Formula  Space group  Functional  Result
YNi4Pt  #65  r2SCAN meta-GGA  mean Bader effective charge QB of Y 1.81 e; mean Bader effective charge QB of Ni -0.18 e; mean Bader effective charge QB of Pt -1.08 e
C20H16Cl2O4S2  #2  r²SCAN+rVV10  mean Bader effective charge QB of C -0.03 e; mean Bader effective charge QB of H 0.08 e; mean Bader effective charge QB of O -1.37 e; mean Bader effective charge QB of S 2.65 e; mean Bader effective charge QB of Cl -0.23 e
CaHo2S4  Pnma  r2SCAN meta-GGA  mean Bader effective charge QB of Ca 1.55 e; mean Bader effective charge QB of Ho 1.98 e; mean Bader effective charge QB of S -1.38 e
La5Ag2Bi  #140  r2SCAN meta-GGA  mean Bader effective charge QB of La 0.99 e; mean Bader effective charge QB of Ag -1.58 e; mean Bader effective charge QB of Bi -1.79 e
LiTl3Zr2Se6  #12  r²SCAN+rVV10  mean Bader effective charge QB of Li 0.90 e; mean Bader effective charge QB of Tl 0.57 e; mean Bader effective charge QB of Zr 2.04 e; mean Bader effective charge QB of Se -1.12 e
ScRu6Al5  #71  r2SCAN meta-GGA  mean Bader effective charge QB of Sc 1.51 e; mean Bader effective charge QB of Ru -1.87 e; mean Bader effective charge QB of Al 1.94 e
Rh6AuGa5  #65  r2SCAN meta-GGA  mean Bader effective charge QB of Rh -0.52 e; mean Bader effective charge QB of Au -0.35 e; mean Bader effective charge QB of Ga 0.69 e
HfTaGa  Ima2  r2SCAN meta-GGA  mean Bader effective charge QB of Hf 1.21 e; mean Bader effective charge QB of Ta 0.12 e; mean Bader effective charge QB of Ga -1.33 e